First-principles data

Mg2Au3 (space group I4/mmm) was studied in DFT (r2SCAN), where its DOS(E_F) equals 0.25 per eV per atom.

Within r2SCAN+rVV10, Rb8Ru3O8 (space group C2/m) is found to have a DOS(E_F) of 0.55 per eV per atom.

Sr2InBi4 (space group P-4m2) was studied in r2SCAN+rVV10, where its DOS(E_F) equals 0.62 per eV per atom.

Within DFT (r2SCAN), TiTa5 (space group Cmmm) is found to have a DOS(E_F) of 1.30 per eV per atom.